formula, functional, remark, segregation energy relative to the same defect in bulk WSi2 (negative = favourable) [eV]
diffusion of the interstitial B along the (112)[1-10] symmetric tilt grain boundary in C11b WSi2, GGA-PBEsol, not checked against measurements, -1.99